Simulation summary

Within r2SCAN, GdCl3 (P6_3/m, hexagonal) is found to have a gadolinium 5d occupation number per atom of 1.6, a gadolinium 4f occupation number per atom of 7.1, a centroid of the occupied Gd 4f PDOS (E_VBM = 0) of -3.70 eV, a chlorine 3p occupation number per atom of 5.4 and a centroid of the occupied Cl 3p PDOS (E_VBM = 0) of -1.63 eV. Sc6Pt5 (Immm) was studied in r2SCAN, where its scandium 3d occupation number per atom equals 1.8, its occupied Sc 3d band center relative to the Fermi level equals -2.82 eV, its platinum 5d occupation number per atom equals 9.0 and its occupied Pt 5d band center relative to the Fermi level equals -4.05 eV. Ti3Ga2N (P4_132, cubic) was studied in r2SCAN, where its nitrogen 2p occupation number per atom equals 4.2 and its occupied N 2p band center relative to the Fermi level equals -4.62 eV. Within r2SCAN+U+rVV10, KMnVCl6 (P312, trigonal) is found to have a potassium 3p occupation number per atom of 6.0, a centroid of the occupied K 3p PDOS (E_VBM = 0) of -12.13 eV, a manganese 3d occupation number per atom of 5.2, a centroid of the occupied Mn 3d PDOS (E_VBM = 0) of -2.84 eV, a vanadium 3d occupation number per atom of 3.4 and a centroid of the occupied V 3d PDOS (E_VBM = 0) of -2.02 eV. Mg3AuBi (P21/m) was studied in r2SCAN, where its gold 5d occupation number per atom equals 9.8, its occupied Au 5d band center relative to the Fermi level equals -5.34 eV, its bismuth 6s occupation number per atom equals 1.9, its occupied Bi 6s band center relative to the Fermi level equals -11.50 eV, its bismuth 6p occupation number per atom equals 4.7 and its occupied Bi 6p band center relative to the Fermi level equals -3.00 eV. Ba2MgZrS5 (Cmc2_1, orthorhombic) was studied in r2SCAN+rVV10, where its barium 5p occupation number per atom equals 6.0, its centroid of the occupied Ba 5p PDOS (E_VBM = 0) equals -11.71 eV, its zirconium 4d occupation number per atom equals 2.5, its sulfur 3p occupation number per atom equals 5.1 and its centroid of the occupied S 3p PDOS (E_VBM = 0) equals -1.69 eV. Within r2SCAN+rVV10, C9H9N5O (P-1, triclinic) is found to have a nitrogen 2p occupation number per atom of 3.5 and a centroid of the occupied N 2p PDOS (E_VBM = 0) of -5.60 eV. Tl(NO3)3·3H2O (R-3) was studied in r2SCAN+rVV10, where its thallium 6s occupation number per atom equals 0.8, its centroid of the occupied Tl 6s PDOS (E_VBM = 0) equals -6.08 eV, its thallium 6p occupation number per atom equals 0.8, its centroid of the occupied Tl 6p PDOS (E_VBM = 0) equals -5.01 eV, its nitrogen 2p occupation number per atom equals 1.8 and its centroid of the occupied N 2p PDOS (E_VBM = 0) equals -7.44 eV.